DFT results

Compound & Case & Method & Remark & Segregation energy referenced to the identical defect in bulk CuAl2 (negative values favor segregation) [eV] \\
\hline
diffusion of the pair of substitutional P and a vacancy on Cu sites along the (112)[1-10] symmetric tilt grain boundary in θ-CuAl2 & - & RPBE & not checked against measurements; the defect's lowest form includes an antisite, and might come apart & -0.48 \\
diffusion of the interstitial C along the coincidence interface of Al-terminated θ-CuAl2(001) with Ta-terminated WC-type TaN(0001) & near-coincidence 3:15 cell, rotated through 15°, TaN layer under 0.1% and -3.7% in-plane strain & r²SCAN & this method missed its lab check; an idealized interface; some host atoms leave their sites in the lowest form & -0.50 \\